Simulation summary

We ran DFT-PBEsol on Sn-site As (As$_\text{Sn}$) (site 2 of 2) in orthorhombic AgCu$_2$Sn (space group Amm2) (As doping level: 12.5%) and found that its cell parameter a is 4.323 Å, its lattice constant b is 5.646 Å, its unit-cell parameter c is 10.07 Å, its ⟨d$_{NN}$⟩ (dopant site, 12-fold coordination) is 2.807 Å and its atomic volume change ΔΩ/Ω$_0$ is -0.340 %.
We ran DFT-PBEsol on Cl-site Te (Te$_\text{Cl}$) (9-fold site) in monoclinic BaSrF$_2$ClI (space group Pm) (Te doping level: 12.5%) and found that its cell parameter a is 8.055 Å, its lattice constant b is 4.286 Å, its unit-cell parameter c is 8.597 Å, its ⟨d$_{NN}$⟩ (dopant site, 9-fold coordination) is 3.429 Å and its atomic volume change ΔΩ/Ω$_0$ is 1.534 %.
We ran DFT-r2SCAN on P-site S (S$_\text{P}$) (next to 6 Nb) in orthorhombic ordered Ta$_{0.25}$Nb$_{0.75}$As$_{0.5}$P$_{0.5}$ (space group Pmm2) (S doping level: 12.5%) and found that its cell parameter a is 3.370 Å, its lattice constant b is 3.413 Å, its unit-cell parameter c is 11.60 Å, its ⟨d$_{NN}$⟩ (dopant site, 6-fold coordination) is 2.558 Å and its atomic volume change ΔΩ/Ω$_0$ is -0.147 %.
We ran DFT-r2SCAN on a two-dimensional structure of V$_2$MoO$_8$ and found that its cell parameter a is 3.607 Å, its lattice constant b is 18.53 Å, its mean nearest-neighbour (NN) spacing is 1.708 Å and its thickness between the outermost atoms is 4.276 Å.
We ran rev-vdW-DF2 on PbSnNF (space group Pmm2) and found that its cell parameter a is 3.566 Å, its lattice constant b is 4.278 Å, its unit-cell parameter c is 4.967 Å, its density is 7.866 g/cm³, its mean nearest-neighbour (NN) spacing is 2.275 Å and its mean layer spacing is 4.967 Å.
When Mo-site vanadium (site 1 of 3) in orthorhombic NbMo$_3$S$_8$ (space group Pmm2) (1 of 6 replaced) is calculated with PBE+D3(BJ), the cell parameter a is 3.192 Å, the lattice constant b is 11.84 Å, the unit-cell parameter c is 5.531 Å, the ⟨d$_{NN}$⟩ (dopant site, 6-fold coordination) is 2.355 Å and the atomic volume change ΔΩ/Ω$_0$ is -0.539 %.
When In-site Sn (Sn$_\text{In}$) in rhombohedral InB$_3$P$_2$Sb$_2$ (space group R3m) (1 of 4 replaced) is calculated with DFT-PBE, the cell parameter a is 3.703 Å, the unit-cell parameter c is 37.42 Å, the ⟨d$_{NN}$⟩ (dopant site, 3-fold coordination) is 2.458 Å and the atomic volume change ΔΩ/Ω$_0$ is 0.203 %.
We ran DFT (LDA) on Al2AsSb (space group R3m) and found that its cell parameter a is 4.148 Å and its unit-cell parameter c is 20.38 Å.
When rhombohedral Zr$_3$WTiC$_5$ (space group R3m) is calculated with DFT-r2SCAN, the cell parameter a is 3.223 Å and the unit-cell parameter c is 39.52 Å.
When Ni2GeSi (space group P21/m) is calculated with DFT-PBEsol, the cell parameter a is 5.177 Å, the lattice constant b is 3.415 Å, the unit-cell parameter c is 5.641 Å and the β (conventional cell) is 90.08 degrees.
When Ta substituting for Mo (site 1 of 2) in WMoSi4 (space group P2) (1 in 6) is calculated with DFT-PBEsol, the cell parameter a is 6.571 Å, the lattice constant b is 4.606 Å, the unit-cell parameter c is 7.968 Å, the ⟨d$_{NN}$⟩ (dopant site, 10-fold coordination) is 2.630 Å and the atomic volume change ΔΩ/Ω$_0$ is 0.630 %.
We ran DFT-PBEsol on In-site Cd (Cd$_\text{In}$) in orthorhombic indium monoselenide (space group Pnnm) (1 of 16 replaced) and found that its cell parameter a is 4.359 Å, its lattice constant b is 11.19 Å, its unit-cell parameter c is 4.095 Å, its ⟨d$_{NN}$⟩ (dopant site, 4-fold coordination) is 2.734 Å and its atomic volume change ΔΩ/Ω$_0$ is -2.101 %.
We ran DFT-PBEsol on Ge-site Pb (Pb$_\text{Ge}$) (next to 2 Ge, 2 Ni and 4 Pd) in monoclinic PdNiGeSi (space group Pm) (1 of 8 replaced) and found that its cell parameter a is 5.521 Å, its lattice constant b is 3.391 Å, its unit-cell parameter c is 6.046 Å, its ⟨d$_{NN}$⟩ (dopant site, 8-fold coordination) is 2.738 Å and its atomic volume change ΔΩ/Ω$_0$ is 2.449 %.
We ran DFT-PBE on rhombohedral Pb$_3$Si$_5$ (space group R3m) and found that its cell parameter a is 4.285 Å, its unit-cell parameter c is 42.27 Å, its density is 5.646 g/cm³, its mean nearest-neighbour (NN) spacing is 2.512 Å and its shortest nearest-neighbor distance is 2.359 Å.
We ran DFT-PBE on hexagonal FeTe (space group P63/mmc) and found that its cell parameter a is 4.119 Å, its unit-cell parameter c is 5.062 Å, its density is 8.192 g/cm³, its mean nearest-neighbour (NN) spacing is 2.612 Å and its shortest nearest-neighbor distance is 2.531 Å. Experimentally, it has a = 3.8, c = 5.65 Å (NiAs type). Experimentally, FeTe (P4/nmm) has a density of 6.8 g/cm³.
When rhombohedral Ta$_2$VB$_6$ (space group R-3m) is calculated with DFT-PBE, the cell parameter a is 5.316 Å and the unit-cell parameter c is 9.750 Å.
We ran DFT-PBEsol on In-site Si (Si$_\text{In}$) (site 1 of 2) in monoclinic ordered In$_{0.5}$Ga$_{0.25}$Al$_{0.25}$P (space group Cm) (25% Si-doped, at a (001) biaxial strain of -2% (ordered structure's axes)) and found that its cell parameter a is 13.00 Å, its lattice constant b is 3.918 Å, its unit-cell parameter c is 6.953 Å, its ⟨d$_{NN}$⟩ (dopant site, 4-fold coordination) is 2.320 Å and its atomic volume change ΔΩ/Ω$_0$ is -1.623 %.
We ran DFT-PBE on orthorhombic Ti$_2$N$_2$O (space group Cmc2$_1$) and found that its cell parameter a is 10.09 Å, its lattice constant b is 6.052 Å, its unit-cell parameter c is 5.466 Å, its density is 2.780 g/cm³, its mean nearest-neighbour (NN) spacing is 1.859 Å and its shortest nearest-neighbor distance is 1.825 Å.
When Si substituting for B in GaBP2 (space group R3m) (under +1% of biaxial strain in the (0001) plane ({111} on the underlying cubic axes), 14.3% Si) is calculated with DFT-PBE, the cell parameter a is 3.581 Å, the unit-cell parameter c is 17.84 Å, the ⟨d$_{NN}$⟩ (dopant site, 4-fold coordination) is 2.327 Å and the atomic volume change ΔΩ/Ω$_0$ is 0.923 %.
We ran DFT-PBE on monoclinic TeSe (space group C2) and found that its cell parameter a is 13.48 Å, its lattice constant b is 4.437 Å and its unit-cell parameter c is 7.862 Å.
When rhombohedral tin carbide (space group R3m) is calculated with DFT-PBEsol, the cell parameter a is 3.547 Å and the unit-cell parameter c is 35.76 Å.
When orthorhombic CoZnSiO$_4$ (space group Imma) is calculated with DFT-PBEsol, the cell parameter a is 5.615 Å, the lattice constant b is 5.760 Å and the unit-cell parameter c is 8.415 Å.
We ran DFT-r2SCAN on monoclinic HfTi$_2$TaSi$_8$ (space group Pm) and found that its cell parameter a is 7.128 Å, its lattice constant b is 3.598 Å and its unit-cell parameter c is 7.177 Å.
When Y-site Hf (Hf$_\text{Y}$) in monoclinic yttrium tantalate (space group P2$_1$) (1 of 4 replaced) is calculated with DFT-PBEsol, the cell parameter a is 5.126 Å, the lattice constant b is 5.186 Å, the unit-cell parameter c is 5.259 Å, the ⟨d$_{NN}$⟩ (dopant site, 7-fold coordination) is 2.160 Å and the atomic volume change ΔΩ/Ω$_0$ is -1.540 %.
We ran DFT-r2SCAN on P substituting for Si (next to 2 Si and 2 Sn) in SnSi3 (space group P2/m) (16.7% P) and found that its cell parameter a is 5.486 Å, its lattice constant b is 4.051 Å, its unit-cell parameter c is 8.264 Å, its ⟨d$_{NN}$⟩ (dopant site, 4-fold coordination) is 2.477 Å and its atomic volume change ΔΩ/Ω$_0$ is -1.455 %.
We ran DFT-PBEsol on trigonal ordered Si$_{0.5}$Ge$_{0.5}$ (space group P3m1) and found that its cell parameter a is 3.928 Å and its unit-cell parameter c is 19.24 Å.
We ran DFT-r2SCAN on lutetium on the lanthanum site (Lu_La) in RbLaS2 (space group R-3m, rhombohedral) (substitution level 1/7) and found that its cell parameter a is 4.269 Å, its unit-cell parameter c is 22.98 Å, its ⟨d$_{NN}$⟩ (dopant site, 6-fold coordination) is 2.756 Å and its atomic volume change ΔΩ/Ω$_0$ is -2.187 %.
We ran DFT (LDA) on monoclinic ordered SnSi$_{1.5}$Ge$_{1.5}$C (space group Cm) and found that its cell parameter a is 6.410 Å, its lattice constant b is 3.701 Å and its unit-cell parameter c is 15.76 Å.
We ran DFT-PBEsol on monoclinic HfSi$_3$O$_8$ (space group C2/m) and found that its cell parameter a is 8.569 Å, its lattice constant b is 5.738 Å, its unit-cell parameter c is 4.357 Å and its β (conventional cell) is 92.39 degrees.
When rhombohedral ordered Sn$_{0.5}$Ge$_{0.25}$Si$_{0.25}$ (space group R3m) is calculated with DFT-PBE, the cell parameter a is 4.310 Å and the unit-cell parameter c is 21.67 Å.
When In substituting for Al in GaAlPAs (space group R3m) (1 in 7) is calculated with DFT-r2SCAN, the cell parameter a is 3.956 Å, the unit-cell parameter c is 19.40 Å, the ⟨d$_{NN}$⟩ (dopant site, 4-fold coordination) is 2.563 Å and the atomic volume change ΔΩ/Ω$_0$ is 1.605 %.
When Cd-site Al (Al$_\text{Cd}$) (site 4 of 4) in monoclinic Cd$_4$Zn$_2$Se$_3$Te$_3$ (space group Cm) (Al doping level: 8.33%) is calculated with DFT-PBE, the cell parameter a is 16.33 Å, the lattice constant b is 4.431 Å, the unit-cell parameter c is 10.53 Å, the ⟨d$_{NN}$⟩ (dopant site, 4-fold coordination) is 2.534 Å and the atomic volume change ΔΩ/Ω$_0$ is -0.273 %.